{"compound": "hydroxylated α-cristobalite SiO₂(101) (single silanols, 4.9 OH/nm²)", "system": "O atom (in C4H13N2O3Si; bonded to 2 O) of the adsorbed product of the step O-SiH(NMe2)2* + O3 → O-SiH(NMe2)(NMeCH2-OOOH)* (earlier: SiH(NMe2)3 binds at O-H and loses NMe2 as HNMe2), areal coverage of 0.61 per square nanometer", "method": "HSE06 ΔSCF on r2SCAN+rVV10 geometries", "remark": "its lab check passed, but had no case like this; the product may have lower forms; less sure, as electrons probably drifted into a level that the hole pulls down", "core-level O 1s binding energy (from the vacuum level of the adsorbate-free surface, calibrated to one measured line) [eV]": 540.73, "core-level O 1s binding-energy shift (relative to the substrate's own line) [eV]": 2.78}
{"compound": "hydroxylated α-Al₂O₃(0001) slab carrying 15.3 bridging OH groups per square nanometer of surface", "system": "surface O atom (bonded to 2 Al, and to Al of the adsorbate; accepting an H bond from O; level with the adsorbate-free surface's top heavy atom) beside the adsorbed product of the step O-AlMe(OiPr)* + H2O2 → O-Al(OMe)(OiPr)* + H2O (earlier: AlMe2(OiPr) monomer binds at O-H and loses Me as CH4), areal coverage of 0.73 per square nanometer", "method": "HSE06 ΔSCF on r2SCAN+rVV10 geometries", "remark": "its lab check passed, but had no case like this; the product may have lower forms", "core-level O 1s binding energy (from the vacuum level of the adsorbate-free surface, calibrated to one measured line) [eV]": 533.83, "core-level O 1s binding-energy shift (relative to the substrate's own line) [eV]": -0.32}
{"compound": "hydroxylated w-ZnO(0001) with a bridging OH coverage of 5.6 nm⁻²", "system": "surface O atom (bonded to Zn, and to Cl of the adsorbate; 0.7 Å above the adsorbate-free surface's top heavy atom) beside reacted ClF3 (split into ClF2 (on O and Zn) and F (on Zn)), areal coverage of 0.92 per square nanometer", "method": "PBEsol ΔSCF on r2SCAN+rVV10 geometries", "remark": "its lab check passed, but had no case like this; the slab has an unscreened polarization field; the slab's own field lowers the top's lines by roughly 0.2 eV against the substrate's; other products may be lower; less sure, as electrons probably drifted into a level that the hole pulls down", "core-level O 1s binding energy (from the vacuum level of the adsorbate-free surface, calibrated to one measured line) [eV]": 536.21, "core-level O 1s binding-energy shift (relative to the substrate's own line) [eV]": 2.69}
{"compound": "hydroxylated monoclinic HfO2(-111), with 2.3 terminal OH, 2.3 bridging OH and 2.3 H2O per nm²", "system": "surface O atom (bonded to H and Hf, and to Mo of the adsorbate; accepting an H bond from O; 0.3 Å below the adsorbate-free surface's top heavy atom) beside intact adsorbed MoF6, coverage 0.76 per nm²", "method": "PBEsol ΔSCF on r2SCAN+rVV10 geometries", "remark": "its lab check passed, but had no case like this; a bond of the surface opens", "core-level O 1s binding energy (from the vacuum level of the adsorbate-free surface, calibrated to one measured line) [eV]": 537.12, "core-level O 1s binding-energy shift (relative to the substrate's own line) [eV]": 2.23}
{"compound": "hydroxylated monoclinic ZrO₂(1̄11) surface (4.5 bridging OH/nm²)", "system": "O atom (bonded to 2 H, and to Zr of the surface; donating an H bond to O) of intact adsorbed H2O, areal coverage of 0.75 per square nanometer", "method": "PBEsol ΔSCF on r2SCAN+rVV10 geometries", "remark": "its lab check passed, but had no case like this; a bond of the surface opens", "core-level O 1s binding energy (from the vacuum level of the adsorbate-free surface, calibrated to one measured line) [eV]": 537.54, "core-level O 1s binding-energy shift (relative to the substrate's own line) [eV]": 2.71}
{"compound": "dimer-reconstructed Si₀.₅Ge₀.₅(100) bearing OH on Si and H on Ge in all dimers, in an alternating left-right pattern along the row", "system": "surface O atom (bonded to H, and to Al of the adsorbate; accepting an H bond from O; 0.6 Å above the adsorbate-free surface's top heavy atom) beside reacted AlMe3 (split into C2H7AlO (with OH from the slab, with no bond to the surface) and CH3 (on Si)), areal coverage of 0.82 per square nanometer", "method": "HSE06 ΔSCF on r2SCAN+rVV10 geometries", "remark": "its lab check passed, but had no case like this; one random arrangement of the alloy; other products may be lower", "core-level O 1s binding energy (from the vacuum level of the adsorbate-free surface, calibrated to one measured line) [eV]": 536.25}
{"compound": "hydroxylated (001) face of anatase-phase TiO₂ bearing 4.7 terminal OH groups per square nanometer", "system": "surface O atom (bonded to 2 Ti; 1.4 Å below the adsorbate-free surface's top heavy atom) beside intact adsorbed butanal, areal coverage of 0.78 per square nanometer", "method": "HSE06 ΔSCF on r2SCAN+rVV10 geometries", "remark": "the real surface's full reconstruction is left out; at best metastable, as a reacted form is lower; a bond of the surface opens", "core-level O 1s binding energy (from the vacuum level of the adsorbate-free surface, calibrated to one measured line) [eV]": 535.67, "core-level O 1s binding-energy shift (relative to the substrate's own line) [eV]": -0.09}
{"compound": "bare Si(111), with adatoms and rest atoms (2×2)", "system": "O atom (bonded to C, and to Si of the surface) of intact adsorbed acetic acid, coverage 0.65 per nm²", "method": "HSE06 ΔSCF on r2SCAN+rVV10 geometries", "remark": "the real surface's full reconstruction is left out; at best metastable, as a reacted form is lower; a bond of the surface opens", "core-level O 1s binding energy (from the vacuum level of the adsorbate-free surface, calibrated to one measured line) [eV]": 536.08}
{"compound": "Ge(100)-(2×1):H,OH with one of each on every dimer and all OH along the same edge of the row", "system": "O atom (bonded to Mo; accepting an H bond from O; one of 2 alike) of intact adsorbed MoO2Cl2, areal coverage of 0.78 per square nanometer", "method": "PBEsol ΔSCF on r2SCAN+rVV10 geometries", "remark": "its lab check passed, but had no case like this; less sure, as electrons probably drifted into a level that the hole pulls down", "core-level O 1s binding energy (from the vacuum level of the adsorbate-free surface, calibrated to one measured line) [eV]": 535.83}